Computed values

Ga2AlB2As5 (R3m), neutral As-site vacancy (V_{As}) (next to 4 B), 30-atom cell | r²SCAN | total magnetic moment per cell: 1 μ_B | largest atomic spin magnetic moment: 0.339 μ_B
body-centered cubic Au, substitutional Cr impurity (Cr_{Au}), 3.12% Cr | PBEsol | DOS within ~0.4 eV of EF: 0.322 states/eV per atom | spin polarisation in the vicinity of the Fermi level: 10.55 % | total magnetic moment per cell: 3.983 μ_B | largest atomic spin magnetic moment: 3.648 μ_B
(101) HfTa4Nb5 surface (P4/mmm), 6.4 Å film | PBEsol | surface energy γ: 2.64 J m⁻²
Ge2Bi2S2Te3 (R3m), neutral Te-site vacancy (V_{Te}) (next to 3 Ge), 36-atom cell | r²SCAN+rVV10 | mean outward NN displacement Δr around the defect: 0.071 Å | largest atomic shift in the host crystal: 0.509 Å
(11-20) RaSnF6 surface (R-3), 11.3 Å film | HISS+SOC | IP: 11.65 eV
RuB (I41md), (110) surface, 5.0 Å film | optPBE-vdW | computed Eg: 0.00 eV
Cu2CdSnS3Se (Cm), neutral S interstitial, 32-atom cell | PBEsol | computed gap between the highest occupied and lowest unoccupied levels: 0.054 eV
(111) cubic TiAl3 surface, 4.6 Å film | BLYP (remark: doubtful: the average over energy may be far from the value at the Fermi level itself, and can even change the other way) | DOS within ~0.2 eV of EF: 0.960 states/eV per atom